Simulation summary

We ran r2SCAN on Ba24RhSn7O40 in I-4 (remark: the magnetic order is undecided) and found that its magnetization M is 0.01 μB/atom.

We ran HSE06 on Sn15TaTe16 in R3m and found that its calculated band gap is 0.00 eV.

When the (010) surface of SrAg2GeTe4 in I222 is calculated with r2SCAN, the adsorption energy of intact H2 (r²SCAN) is -0.06 eV.

When Ni5Al6 in Immm is calculated with r2SCAN, the RMS Fermi velocity vF,rms is 5.42 10⁵ m/s, the a-axis plasma frequency is 5.06 eV, the Drude plasma frequency for E ∥ b is 5.55 eV and the c-axis plasma frequency is 4.36 eV.